formula & symmetry & theory & remark & result & measured \\
\hline
Ga1 N1 Y3 & Pm-3m, No. 221 & DFT-PBEsol & - & near-Fermi-level density of states (DOS, window half-width ≈ 0.4 eV) 0.358 states/eV per atom & - \\
4H-SnSe2 & P63mc & PBEsol+D3 & doubtful: it relaxed to a cell whose proportions differ from the given one's by over 8% & computed band-gap energy 0.00 eV & SnSe2 (P-3m1): band gap 1.0 eV \\